Simulation summary

In2Ga3As5 (indium gallium arsenide) (Imm2, orthorhombic), (001) biaxial strain, ε = +2%; r2SCAN meta-GGA; cell length a 4.210 angstrom; cell length b 21.14 angstrom; c-axis length 5.718 angstrom; ρ 5.309 g/cc; ⟨dNN⟩ 2.502 angstrom; shortest As nearest-neighbour distance 2.470 angstrom